Relaxed structures from a DFT study of the aqueous cleavage of the Si-N bond of Si(NHSiH3)2F-NHSiH3 (a cluster model of silicon nitride) by HF2⁻; 3 further explicit waters

They can include metastable forms and fragments. Learned potentials proposed many of the starting structures.

An intermediate (3 F, 19 H, 3 N, 3 O and 4 Si atoms, charge -1, singlet), relaxed in B3LYP-D4 in a continuum of water:
32
pbc="F F F"
F 1.069 -1.101 0.664
Si -0.58 -0.684 0.259
N -0.928 -2.356 0.011
Si 0.136 -3.699 0.235
N 0.074 0.169 -1.262
Si -0.187 -0.673 -2.836
N -0.684 0.255 1.698
Si 0.483 0.385 2.965
F -2.17 -0.225 -0.229
F -0.638 2.726 -1.358
O -2.962 2.476 -0.194
O 2.846 0.929 -0.423
O 1.435 3.238 0.086
H 0.603 3.076 -0.449
H 0.638 -3.832 1.627
H -0.645 -4.925 -0.083
H 1.316 -3.667 -0.666
H 1.092 0.326 -1.141
H -1.623 -0.975 -2.975
H 0.637 -1.897 -2.831
H 0.263 0.258 -3.892
H -0.315 1.158 -1.321
H 0.823 -0.921 3.587
H -0.116 1.247 4.018
H 1.757 1.016 2.535
H -1.884 -2.582 -0.255
H -2.092 2.664 -0.638
H -1.561 0.749 1.85
H 2.388 1.767 -0.163
H -2.927 1.508 -0.093
H 2.611 0.292 0.27
H 1.139 3.297 1.006
